Computed values

At the AFQMC on cohesion (with the RPA's size correction) level, stannite-type CZSiS shows an AFQMC cohesive energy of 3.91 eV/atom and a fraction of the cohesive energy due to electron correlation of 45 %.
According to AFQMC on cohesion (with the RPA's size correction), Rb2Ba2O3 (C2/m) has an AFQMC cohesive energy of 3.95 eV/atom and a fraction of the cohesive energy due to electron correlation of 46 %.